| formula | space group | case | functional | lattice constant c [Å] | density [g/cm³] | mean distance to the nearest neighbour [Å] | shortest distance from Sr to its first shell of neighbours [Å] | longest distance from Sr to its first shell of neighbours [Å] | mean transverse strain [%] |
|---|---|---|---|---|---|---|---|---|---|
| NbO$_6$ScSr$_2$ | No. 87 | +3% uniaxial strain along [100] | r2SCAN | 8.119 | 5.083 | 2.127 | 2.622 | 2.922 | -0.677 |